## SrLa3Sb3 in P213
r2SCAN+rVV10 results
La 5d orbital occupancy per atom: 2.2
La 4f orbital occupancy per atom: 0.1
centroid of the occupied La 4f PDOS (E_F = 0): -1.80 eV
Sb 5s orbital occupancy per atom: 1.5
centroid of the occupied Sb 5s PDOS (E_F = 0): -9.30 eV
Sb 5p orbital occupancy per atom: 3.9